TaV2SiC4 (space group P3m1), at 4.5 GPa / TPSS / density of states within about 0.2 eV of the Fermi level: 0.440 states/eV per atom
AuInPd2 (space group P4/mmm) / DFT (LDA) / density of states within about 0.2 eV of the Fermi level: 0.307 states/eV per atom
1T-SiTe2, (0001) plane strained biaxially by -1.2% / MS-PBEl (remark: doubtful) / density of states within about 0.2 eV of the Fermi level: 0.412 states/eV per atom / mean Fermi velocity: 5.743 10⁵ m/s
HfNiC (space group P-62m) / DFT (LDA) (remark: doubtful: the average over energy may be far from the value at the Fermi level itself, and can even change the other way) / density of states within about 0.2 eV of the Fermi level: 0.300 states/eV per atom
Ag4NiAu (space group P4/mmm), lattice parameters set to Rh4NiAu values / AM05+SOC / density of states within about 0.2 eV of the Fermi level: 0.395 states/eV per atom
Cu2Ag (space group P-3m1) / PBEsol+D3 (remark: doubtful) / density of states within about 0.2 eV of the Fermi level: 0.327 states/eV per atom
AuCu3-type YTl3 (space group Pm-3m) / hybrid DFT (HSE06) / density of states within about 0.2 eV of the Fermi level: 0.407 states/eV per atom / mean Fermi velocity: 8.055 10⁵ m/s
ScZrN (space group P-6m2), +1.5% biaxial strain in the (11-20) plane / hybrid DFT (HSE06) / density of states within about 0.2 eV of the Fermi level: 0.231 states/eV per atom / energy relative to the unstrained cell: 6.086 meV/atom / mean in-plane stress, positive in tension: 4.038 GPa
HfZr3C4 (space group Cm), on the lattice of HfZr3B4 / optB88-vdW / density of states within about 0.2 eV of the Fermi level: 0.168 states/eV per atom
SrPd2SnP (space group I4mm) / DFT-PBEsol / density of states within about 0.2 eV of the Fermi level: 0.448 states/eV per atom
Ga4PBiSb2 (space group R3m) / DFT (LDA) / density of states within about 0.2 eV of the Fermi level: 0.082 states/eV per atom
Nb3W (space group Pm-3n), +2.25% shear strain between [001] and [110] / optB88-vdW / density of states within about 0.2 eV of the Fermi level: 1.228 states/eV per atom / energy relative to the unstrained cell: -0.266 meV/atom / shear stress: -0.082 GPa
L12 PtCu3, (001) plane strained biaxially by +1.2% / DFT (r2SCAN) / density of states within about 0.2 eV of the Fermi level: 0.440 states/eV per atom / energy relative to the unstrained cell: 1.688 meV/atom / mean in-plane stress, positive in tension: 1.784 GPa
MnCo2In (space group Fm-3m) / revTPSS / density of states within about 0.2 eV of the Fermi level: 1.046 states/eV per atom / mean Fermi velocity: 2.077 10⁵ m/s / spin polarisation near the Fermi level: -11.25 % / largest spin moment on one atom: 3.079 μB
PtAg5 (space group Cmmm) / mBEEF / density of states within about 0.2 eV of the Fermi level: 0.258 states/eV per atom
TaNi2Al (space group Fm-3m) / DFT (r2SCAN) / density of states within about 0.2 eV of the Fermi level: 0.551 states/eV per atom / mean Fermi velocity: 3.737 10⁵ m/s / Drude plasma energy (mean over directions): 4.199 eV / resistivity times mean free path, ρλ (mean over directions): 12.01 10⁻¹⁶ Ω m²